RPBE//rev-vdW-DF2 gives the reaction Si2H6* → SiH3SiH2* + H* on Mo(321) precovered with 5.4 Si per nm² (1.11 nm² cell) (remark: an adsorbate has partly split; it may split as it lands) an activation barrier from the adsorbed reactant of 0.18 eV. r²SCAN+rVV10//rev-vdW-DF2 predicts that the reaction CHC* → C2* + H* on Al-terminated Ni2Al3(10-11) (remark: the same calculation in rev-vdW-DF2 missed its lab check) has an activation barrier from the adsorbed reactant of 1.04 eV. optB88-vdW//rev-vdW-DF2 predicts that the reaction (Cp)* → cyclo[CCHCHCHCH]* + H* on Al/Cu-terminated θ-CuAl2(101) (remark: the same calculation in rev-vdW-DF2 missed its lab check) has an activation barrier from the adsorbed reactant of 1.50 eV. r²SCAN+rVV10//rev-vdW-DF2 gives the surface reaction Co(CH2CHCH2)(CO)3(ads) → Co(CH2CHCH)(CO)3(ads) + H(ads) on Co/Si-terminated CoSi(100) initially covered with CH3 at 5.1 per nm² (simulation cell of 1.56 nm² in the surface plane) (remark: the same calculation in rev-vdW-DF2 missed its lab check on clean surfaces' barriers; the slab's lower magnetic state isn't used) an activation barrier from the adsorbed reactant of 0.67 eV, an energy of the transition state relative to the gas-phase reactant of -0.64 eV and an energy of the transition state less that on the clean surface, both relative to the gas of 1.12 eV.